lithium iron fluoride (LiFeF4) (#65) was studied in r2SCAN+U, where its formation energy equals -2.8 eV atom⁻¹. Within DFT-HSE06, LiIO4 (P2/c) is found to have a theoretical E_gap of 3.2 eV. the Sr-Ag compound SrAg (#221) was studied in DFT-r2SCAN, where its magnetization M equals 0.0 μB per atom. Within DFT-r2SCAN, potassium mercury tantalum fluoride (KHg2TaF6) (#225) is found to have a shear modulus of 3 GPa and a modulus of elasticity of 10 GPa. Within DFT-r2SCAN, platinum rhodium oxide (PtRh2O4) (#59) is found to have a max. atomic moment of 0.29 Bohr magnetons, a μ_0M_s of 0.00 T, an absolute spin polarisation at the Fermi level of 0.0 % and an energy change from FM to the most stable non-FM ordering of -8 meV per magnetic atom. Na3BiZnS4 (R3m) was studied in r2SCAN+rVV10, where its ΔE vs. competing phases equals 82 meV atom⁻¹. Within vdW-DF-cx, TlBr2 (I-42m) is found to have a theoretical E_gap of 1.7 eV. Within DFT-HSE06, potassium radium niobium oxide (KRa2Nb3O10) (#63) is found to have a theoretical energy gap including spin-orbit interaction of 2.78 eV, a D_calc of 6.16 g/cm³ and a ΔE vs. competing phases of 14 meV atom⁻¹.